First-principles data

formula; space group; method; K0 [GPa]
CdHgSeTe; No. 129; PET-MAD-S 1.6 (machine-learned potential); 51
CoRu2Sb; Fm-3m; DFT (PBEsol); 235
C7H5I2NO2; No. 2; rVV10; 15
TiRhCoCu; F-43m; DFT (r2SCAN); 182
PbMgSeTe; No. 10; PET-OMat-S (machine-learned potential); 46
MnAl2SnO6; No. 146; DFT (r2SCAN); 198
Ta3W3Ti2; No. 71; MACE-MPA-0 (machine-learned potential); 200
SrMgPd2Hg; I-4m2; DFT (r2SCAN); 68